When W_Hf at the 180° domain wall on (010) in polar orthorhombic Hf0.5Zr0.5O2 (space group Pca2_1) (Pbca-like wall with tetragonal mode reversed and polar layers in registry, layered cation order along c, q = +2, defect at (0, 0, 0) in the nonpolar parent cell, one defect per 53 Å² of wall, wall motion with O passing through the cation plane) is calculated with r2SCAN+rVV10 (remark: not checked against measurements), the domain-wall propagation barrier in the absence of the defect, at equal wall area is 0.743 eV.
When sulfur substituting for nitrogen at the 180-degree domain wall on (10-10) in wurtzite AlN (zigzag-type IDB*, defect charge state +1, defect coverage of one per 93 Å² of wall, planar wall displacement) is calculated with HSE06 on r2SCAN+rVV10 geometries (remark: not checked against measurements), the domain-wall propagation barrier in the absence of the defect, at equal wall area is 3.071 eV.
We ran LDA on r2SCAN+rVV10 geometries on Hf in place of Al at the 180° domain wall on (11-20) in wurtzite AlN (the armchair inversion boundary, charge +1, one defect per 107 Å² of wall, wall moving held flat) (remark: not checked against measurements) and found that its domain-wall propagation barrier in the absence of the defect, at equal wall area is 1.946 eV.
We ran r2SCAN+rVV10 on a vacancy on the O sublattice at the 180° ferroelectric domain wall on (010) in polar orthorhombic (Pca2₁) Hf0.5Zr0.5O2 (Pbca-type DW (tetragonal-mode reversal, no polar-layer shift), alternating (001) cation planes, charge state +1, 4-coordinate O site at (0.25, 0.25, 0.25) of the nonpolar parent, 53 Å² of DW per defect, DW migration with O crossing the cation plane) (remark: not checked against measurements) and found that its domain-wall propagation barrier in the absence of the defect, at equal wall area is 0.743 eV.
We ran r2SCAN on r2SCAN+rVV10 geometries on Si_Hf at the 180° domain wall on (010) in polar orthorhombic HfO2 (space group Pca2_1) (with the tetragonal pattern reversed and the polar layers in register, which is locally Pbca, at +1% biaxial strain across the polar axis, charge 0, defect at (0, 0, 0) of the non-polar parent's cell, one defect per 53 Å² of wall, wall moving with oxygen crossing the cation plane) (remark: not checked against measurements) and found that its domain-wall propagation barrier in the absence of the defect, at equal wall area is 0.898 eV.
When Al substituting for Hf paired with an O vacancy at the 180° domain wall on (100) in polar orthorhombic (Pca2₁) HfO2 (with the tetragonal pattern reversed and the polar layers in register, charge +1, defect at (0, 0, 0) and (-0.25, -0.25, 0.25) of the non-polar parent's cell, 3-fold O site, one defect per 51 Å² of wall, wall moving with oxygen crossing the cation plane) is calculated with r2SCAN+rVV10 (remark: not checked against measurements), the domain-wall propagation barrier in the absence of the defect, at equal wall area is 0.097 eV.
We ran PBEsol on r2SCAN+rVV10 geometries on Fe on the Ti site at the 180° ferroelectric domain wall on the (100) plane in tetragonal BaTiO3 (film lattice parameters a and b pinned to SrTiO3, defect charge -1, on site (0.5, 0.5, 0.5) of the non-polar prototype cell, one defect in every 65 Å² of wall plane, wall held planar throughout its motion) (remark: not checked against measurements) and found that its domain-wall propagation barrier in the absence of the defect, at equal wall area is 0.307 eV.
When Ba_Hf at the 180° domain wall on (010) in polar orthorhombic Hf0.5Zr0.5O2 (space group Pca2_1) (Pbca-like wall with tetragonal mode reversed and polar layers in registry, layered cation order along c, q = -2, defect at (0, 0, 0) in the nonpolar parent cell, one defect per 53 Å² of wall, wall motion with O passing through the cation plane) is calculated with PBEsol on r2SCAN+rVV10 geometries (remark: not checked against measurements), the domain-wall propagation barrier in the absence of the defect, at equal wall area is 0.729 eV.